Simulation summary

* C₄H₇BrINTe₂ [Cc, No. 9]: HSE06 min. I–1NN distance 2.756 angstrom, maximum distance from I to its first-shell neighbors 3.474 angstrom
* FeCoPI, sheet, +1% biaxial strain in its plane: r²SCAN (remark: doubtful) min. I–1NN distance 2.467 angstrom, maximum distance from I to its first-shell neighbors 2.480 angstrom
* NbTaI₆Br₂ [C2, No. 5]: HSE06+D3 min. I–1NN distance 2.679 angstrom, maximum distance from I to its first-shell neighbors 2.917 angstrom
* PbSbSe₂I [C2/m, No. 12]: HSE06 min. I–1NN distance 3.177 angstrom, maximum distance from I to its first-shell neighbors 3.177 angstrom